Calculated properties

r2SCAN+rVV10 run on PbSe (Cmcm), neutral Se vacancy, Se-rich finished: formation energy = 2.38 eV
r²SCAN run on wurtzite-stannite Cu2ZnGeS4, neutral sulfur monovacancy (VS), 2a site (0, 0.34, 0.87), S-rich conditions finished: formation energy = 2.30 eV